Computed values

[r2SCAN+rVV10] HfNbS4 (hafnium niobium sulfide) (space group P-3m1), vanadium on the Nb site, 1 in 4 (remark: doubtful): net spin magnetic moment per cell = 3.11 μB
[PBEsol+D3(BJ)] Sn2GeSi3N8 (space group Pm), C substituting for N (site 6 of 8), 12.5% C: net spin magnetic moment per cell = 1 μB, largest local magnetic moment (spin contribution) = 0.370 μB
[DFT (PBE)] beta-N4Si3 (space group P63/m), C on the N site (site 2 of 2), 1 in 16: net spin magnetic moment per cell = 1 μB, largest local magnetic moment (spin contribution) = 0.229 μB
[DFT (PBE)] C2HfSi (space group P3m1), P on the C site (next to 1 Si), 1 in 16: net spin magnetic moment per cell = 0.997 μB, largest local magnetic moment (spin contribution) = 0.123 μB
[DFT (PBE)] Na5AgF6 (sodium silver fluoride) (space group P2/m), neutral Na vacancy (site 3 of 3), 24-atom cell: net spin magnetic moment per cell = 1 μB, largest local magnetic moment (spin contribution) = 0.307 μB
[SCAN] Hf3TiO8 (space group I-42m), neutral F interstitial, 24-atom cell: net spin magnetic moment per cell = 1 μB, largest local magnetic moment (spin contribution) = 0.475 μB
[DFT (PBE)] GeO7SiY2 (space group Cm), neutral Y vacancy, 33-atom cell: net spin magnetic moment per cell = 2.997 μB, largest local magnetic moment (spin contribution) = 0.454 μB
[DFT (PBEsol)] HLiS (space group Pmc21), neutral H vacancy (site 1 of 2), 24-atom cell: net spin magnetic moment per cell = 0.996 μB, largest local magnetic moment (spin contribution) = 0.349 μB
[DFT (PBEsol)] Cs3AlO3 (cesium aluminum oxide) (space group P21/c), P on the O site (site 2 of 3), 1 in 12: net spin magnetic moment per cell = 1.001 μB, largest local magnetic moment (spin contribution) = 0.304 μB
[DFT (PBEsol)] Rb2CaSnCl6 (rubidium calcium tin chloride) (space group R3), neutral Rb vacancy (site 1 of 2), 30-atom cell: net spin magnetic moment per cell = 1 μB, largest local magnetic moment (spin contribution) = 0.299 μB
[DFT (PBEsol)] MgS (magnesium sulfide) (space group P63mc), neutral Mg self-interstitial, 64-atom cell (remark: doubtful): net spin magnetic moment per cell = 0.222 μB, largest local magnetic moment (spin contribution) = 0.038 μB
[DFT (PBE)] GeMnTe4Tl2 (space group I-42m), Al on the Ge site, 1 in 4 (remark: doubtful): net spin magnetic moment per cell = 0.005 μB, largest local magnetic moment (spin contribution) = 4.681 μB
[DFT-LDA] CrF3 (chromium fluoride) (space group R-3c), neutral Cr self-interstitial, 32-atom cell: net spin magnetic moment per cell = 30 μB, largest local magnetic moment (spin contribution) = 3.642 μB
[PBE+D3(BJ)] 6H-SiC (space group P63mc), N substituting for C (site 2 of 3), 4.17% N (remark: doubtful): net spin magnetic moment per cell = 0.131 μB, largest local magnetic moment (spin contribution) = 0.007 μB
[DFT (PBEsol)] ZrRuO4 (zirconium ruthenium oxide) (space group Cmmm), neutral Zr vacancy, 24-atom cell (remark: doubtful): net spin magnetic moment per cell = 0.344 μB, largest local magnetic moment (spin contribution) = 1.178 μB
[PBE+D3(BJ)] InGaSSe (space group P-3m1), neutral Ga vacancy, 32-atom cell (remark: doubtful): net spin magnetic moment per cell = 0.032 μB, largest local magnetic moment (spin contribution) = 0.003 μB
[DFT-LDA] α-BeI2, B on the Be site, 10% B (remark: doubtful): net spin magnetic moment per cell = 1 μB
[DFT (PBE)] cubic O3SrTi, La on the Sr site, 1 in 8 (remark: doubtful): net spin magnetic moment per cell = 0.132 μB, largest local magnetic moment (spin contribution) = 0.013 μB
[DFT-LDA] HfZrO4 (hafnium zirconium oxide) (space group P-4m2), neutral Zr vacancy, 24-atom cell: net spin magnetic moment per cell = 4 μB, largest local magnetic moment (spin contribution) = 0.526 μB
[DFT (PBEsol)] MnO6P2 (space group P-31m), F on the O site, 1 in 18: net spin magnetic moment per cell = 14.03 μB, largest local magnetic moment (spin contribution) = 4.320 μB
[DFT (PBE)] HfTi2Si3C6 (space group P31m), neutral Ti vacancy, 36-atom cell: net spin magnetic moment per cell = 1.999 μB, largest local magnetic moment (spin contribution) = 0.226 μB
[LAK] I2SSb2Se (space group Pmn21), Si on the Sb site (5-fold site), 1 in 8: net spin magnetic moment per cell = 1 μB, largest local magnetic moment (spin contribution) = 0.242 μB
[DFT (PBE)] MnFeNi2 intermetallic (space group P4/mmm), Co on the Mn site, 25% Co: net spin magnetic moment per cell = 27.27 μB
[DFT (PBEsol)] Li2O (lithium oxide) (space group R-3m), Zn on the Li site, under +1.6% of biaxial strain in the (111) plane, 1 in 16 (remark: doubtful: the moment doesn't fit the electron count, so bands are partly filled on this k-mesh): net spin magnetic moment per cell = 0.531 μB, largest local magnetic moment (spin contribution) = 0.096 μB
[DFT (r2SCAN)] GaAlO3 (gallium aluminum oxide) (space group Cc), P on the O site (next to 1 Al and 2 Ga), 1 in 24: net spin magnetic moment per cell = 1 μB, largest local magnetic moment (spin contribution) = 0.363 μB
[r2SCAN+D3(BJ)] BiSbSeTe2 (space group P-1), neutral Sb vacancy, 30-atom cell (remark: doubtful): net spin magnetic moment per cell = 0.453 μB, largest local magnetic moment (spin contribution) = 0.127 μB
[PBEsol+D3] Al4As2PSb (space group Pm), neutral As self-interstitial, 32-atom cell (remark: doubtful: the moment doesn't fit the electron count, so bands are partly filled on this k-mesh): net spin magnetic moment per cell = 0.865 μB, largest local magnetic moment (spin contribution) = 0.391 μB
[DFT (PBE)] In2GaAl3P6 (indium gallium aluminum phosphide) (space group Cm), neutral Al vacancy (site 2 of 2), 36-atom cell (remark: doubtful: the moment doesn't fit the electron count, so bands are partly filled on this k-mesh): net spin magnetic moment per cell = 1.111 μB, largest local magnetic moment (spin contribution) = 0.194 μB
[revTPSS] Al3NO3 (space group R-3m), C on the N site, 1 in 4 (remark: doubtful): net spin magnetic moment per cell = 1 μB
[DFT (PBE)] S2Se4Sn3, Bi on the Sn site (next to 3 S and 3 Se) in a sheet, 1 in 9 (remark: doubtful): net spin magnetic moment per cell = 0.500 μB, largest local magnetic moment (spin contribution) = 0.044 μB
[PBE0] 2H-SZn, neutral interstitial Li atom, 36-atom cell: net spin magnetic moment per cell = 0.999 μB, largest local magnetic moment (spin contribution) = 0.018 μB
[DFT (PBE)] GeTiO3, Al substituting for Ge in a sheet, 1 in 6: net spin magnetic moment per cell = 1 μB, largest local magnetic moment (spin contribution) = 0.184 μB